antiferrodistortive SrTiO3, mercury atom occupying a titanium lattice site (Hg(Ti)), charge -1, spin 1/2, about C1 symmetry, nucleus: Ti with 6 O at 1.87 to 2.08 Å, 3.93 Å from the atom with the most spin by HSE (remark: this charge is never the stable one; some of the distortion may be the host's own) -> smallest-magnitude principal value of the ⁴⁷Ti hyperfine tensor -5.49 MHz, intermediate-magnitude principal value of the ⁴⁷Ti hyperfine tensor -5.65 MHz, principal value of A(⁴⁷Ti) with the largest magnitude -10.4 MHz, core-polarization contribution to the ⁴⁷Ti isotropic hyperfine coupling 0.62 MHz